First-principles data

Q: What does PET-OMat-S (machine-learned potential) give for Zn2SnPSb (P4mm)?
A: The E_f is 0.10 eV/atom.

Q: What does PET-OMat-S (machine-learned potential) give for Sn3Ge7 (R3m)?
A: The E_f is 0.07 eV/atom.

Q: What does DFT-LDA give for ordered Zn0.5Hg0.5Se0.5Te0.5 (R3m)?
A: The E_f is -0.23 eV/atom.

Task: estimate the revTPSS result for c-boron arsenide.
Answer: E_f -0.01 eV/atom